Computed values

When the reactant complex of the gas-phase silylation NiCl2 + SiH4 → Ni(SiH3)Cl + HCl (triplet) is calculated with PW6B95-D3(BJ)//ωB97X-D3(BJ) (remark: not checked against measurements), the ΔH_298 with respect to the isolated reactants is -25.7 kJ mol⁻¹.
We ran transition-state theory on r²SCAN+rVV10 (no better than guessing on published processes) on the initial uptake of ZrCl4 after the inhibitor (dimethylamino)trimethylsilane (100 Pa; a full layer wherever it stays) on bare TiN(100) versus amorphous SiO2 with 4.1 OH per nm² (precursor at 10 Pa) (remark: this method missed its lab check on sticking probabilities; first steps on ideal surfaces, not a film's selectivity; one patch of a glass that a learned potential made; the slab has a lower form; this approach missed its lab check on selectivity; uptake on SiO2 may be too high; uptake on TiN(100) may be too high) and found that its log₁₀ of the uptake selectivity ratio, TiN(100) over SiO2, at 150 °C is 12.6 and its log₁₀ of the uptake selectivity ratio, TiN(100) over SiO2, at 250 °C is 11.2.
We ran PBEsol ΔSCF on r²SCAN+rVV10 geometries on a Cl atom (bonded to 3 Cu of the surface) of reacted ClF (split into F (on Cu) and Cl (on Cu)) on clean Cu(111) (coverage 1.14 per nm²) (remark: not checked against measurements; other products may be lower) and found that its Cl 2p3/2 binding energy shift relative to Cl bonded to F in gas-phase ClF (work function of the adsorbate-free surface added) is -6.06 eV.
When polar orthorhombic ZrO2 (space group 29) with cation-site Sc at 6.25% and compensating O vacancies on 1.56% of the O sublattice ((111) film at -2% biaxial strain, one quasi-random Zr30Sc2O63 cell, single domain, axis 1 the long one and 3 along the polarization as counted from fluorite) is calculated with r²SCAN (remark: not checked against measurements), the piezoelectric charge constant d33,f of a clamped film, perpendicular to the film plane is -3.15 pm/V.